When W_i in zinc-blende gallium(III) arsenide (electrically neutral) is calculated with DFT-HSE06 (remark: from a small supercell, whose images affect the defect strongly), the d_W–Ga (4 nearest Ga) is 2.56 Å, the longitudinal force constant Φ_L(W–Ga) for the 4 Ga atoms nearest to W is 5.5 eV/Å², the d_W–As (6 nearest As) is 2.85 Å and the longitudinal force constant Φ_L(W–As) for the 6 As atoms nearest to W is 2.9 eV/Å².